First-principles data

* Ce$_3$Si$_2$S$_8$I in C2/c, monoclinic: r²SCAN EFG tensor eigenvalue V$_{zz}$ for Si -0.94 ×10²¹ V/m², EFG asymmetry parameter η at the Si site 0.44, EFG tensor eigenvalue V$_{zz}$ for I -20.0 ×10²¹ V/m², EFG asymmetry parameter η at the I site 0.37, absolute value of the nuclear quadrupole coupling constant of iodine 333 MHz, highest zero-field quadrupole resonance frequency of the I nuclei 97.5 MHz
* GaNbO4 in C2/m: r²SCAN stiffness matrix element C$_{11}$ 267 GPa, stiffness matrix element C$_{12}$ 151 GPa, stiffness matrix element C$_{13}$ 126 GPa, stiffness matrix element C$_{22}$ 325 GPa, stiffness matrix element C$_{23}$ 112 GPa, stiffness matrix element C$_{33}$ 325 GPa
* K2CeI2Cl4 in C2/m: r2SCAN+rVV10 normalized first moment of the occupied I 5p projected density of states about the VBM -0.58 eV, number of electrons in occupied 3p states per Cl atom 5.4, normalized first moment of the occupied Cl 3p projected density of states about the VBM -1.97 eV
* YRuGa3 in Pm-3m: r²SCAN imaginary part of the dielectric constant due to interband transitions at 0.5 eV 43, imaginary part of the dielectric constant due to interband transitions at 0.75 eV 24, imaginary part of the dielectric constant due to interband transitions at 1 eV 16, imaginary part of the dielectric constant due to interband transitions at 1.25 eV 18, imaginary part of the dielectric constant due to interband transitions at 1.5 eV 23, imaginary part of the dielectric constant due to interband transitions at 2 eV 23
* C$_6$H$_{12}$N$_2$O$_2$S in P$\bar{1}$, triclinic: r2SCAN+rVV10 pressure coefficient of the band gap dE_g/dP -68.9 meV/GPa, theoretical slope of E$_g$ versus the natural logarithm of volume 0.95 eV, theoretical V(∂E$_g$^dir/∂V) 1.00 eV, bulk modulus 13.8 GPa
* C$_5$H$_{12}$N$_2$O$_3$ in P2/c, monoclinic: r2SCAN+rVV10 electron mass 9° off the [10$\bar{1}$] direction 1.1 m0, electron mass 22° off the [101] direction 5.5 m0, conduction-band effective mass along b 6.9 m0
* C$_7$H$_7$Cl$_5$Ru in P$\bar{1}$, triclinic, 99Ru Mössbauer parameters: r2SCAN+rVV10 Ru isomer shift δ (vs. Ru metal) -0.65 mm/s, Mössbauer quadrupole coupling of ruthenium 0.67 mm/s, EFG tensor eigenvalue V$_{zz}$ for Ru 8.62 ×10²¹ V/m², EFG asymmetry parameter η at the Ru site 0.98
* Rb$_6$I$_2$BrCl$_3$ in C2/m, monoclinic: HSE06 theoretical E$_g$ (direct) 4.93 eV, theoretical electronic band gap E$_g$ with SOC included 4.67 eV, theoretical minimum direct band gap with spin-orbit coupling 4.67 eV
* Ba$_2$ZnBiP in P2$_1$/m, monoclinic: r2SCAN+rVV10 average Bader volume of Ba 30.6 Å³, average Bader volume of Zn 21.6 Å³, average Bader volume of Bi 53.6 Å³, average Bader volume of P 36.3 Å³
* Sr$_3$Cd$_8$Ge$_4$ in I4/mmm, tetragonal: r²SCAN imaginary part of the dielectric constant due to interband transitions at 0.5 eV 15, imaginary part of the dielectric constant due to interband transitions at 0.75 eV 11, imaginary part of the dielectric constant due to interband transitions at 1 eV 16, imaginary part of the dielectric constant due to interband transitions at 1.25 eV 28, imaginary part of the dielectric constant due to interband transitions at 1.5 eV 24, imaginary part of the dielectric constant due to interband transitions at 2 eV 18
* CaMnF$_4$ in C2/c, monoclinic: r2SCAN+U Curie–Weiss temperature 5.0 K
* Tb$_3$WB$_7$ in Cmcm, orthorhombic: r²SCAN number of electrons in occupied 5d states per Tb atom 2.1, occupied Tb 5d band centre relative to E$_F$ -3.05 eV, number of electrons in occupied 5d states per W atom 4.7, occupied W 5d band centre relative to E$_F$ -3.47 eV, number of electrons in occupied 2p states per B atom 2.4, occupied B 2p band centre relative to E$_F$ -3.73 eV